[r2SCAN] RbBaTiNbO₆ (space group No. 160): bulk elastic modulus = 104 GPa
[r2SCAN] Al₂BiAs (space group No. 122): bulk elastic modulus = 58 GPa
[r2SCAN] Ac₃Cu₃Bi₄ (space group No. 220): bulk elastic modulus = 62 GPa
[r2SCAN+U] CsCu₂VO₄ (space group No. 122): bulk elastic modulus = 15 GPa
[r2SCAN+U] V2O5 (space group P21/c): bulk elastic modulus = 33 GPa [observed: V2O5 (Pmmn): bulk modulus 50 GPa]
[r2SCAN] Ba7Cd2Zn4Hf4O21 (space group I-4m2): bulk elastic modulus = 89 GPa
[r2SCAN+rVV10] ZnSe₂O₅ (space group No. 60): bulk elastic modulus = 74 GPa
[r2SCAN] Na₆ZnO₄ (space group No. 186): bulk elastic modulus = 62 GPa
[r2SCAN] YZr3MoTc7 (space group P3m1): bulk elastic modulus = 209 GPa
[r2SCAN+U] Ni2TaBO6 (space group Pnma): bulk elastic modulus = 197 GPa
[r2SCAN+rVV10] Mg2SiSe4 (space group I-4): bulk elastic modulus = 38 GPa
[r2SCAN] WSi₂ (space group No. 10): bulk elastic modulus = 235 GPa [observed: WSi2 (I4/mmm): bulk modulus 222 GPa]